DFT results

Within GGA-PBEsol, the band of the bend of OH bonded to Hf and Si (one mode per cell) at the reacting site before the step O-HfBr3* + H2S → O-HfBr2(SH)* + HBr (earlier: HfBr4 binds at O-H and loses Br as HBr) on low-cristobalite SiO2(101) (single-silanol coverage: 4.9 nm⁻²) (supercell cross-section 1.6 nm²) (remark: not checked against measurements) is found to have an infrared intensity (per cell, field normal to the surface) of 75 km/mol. the decomposition of surface-bound N2H4 to surface-bound NH2NH and H on Ir(111) with 2.9 coadsorbed PF3 per nm² (cell cross-section 1.03 nm^2) was studied in RPBE//rev-vdW-DF2, where its activation barrier from the adsorbed reactant equals 0.84 eV, its reverse activation barrier from the separately adsorbed products equals 0.93 eV and its energy of the transition state less that on the clean surface, both relative to the gas equals 0.10 eV.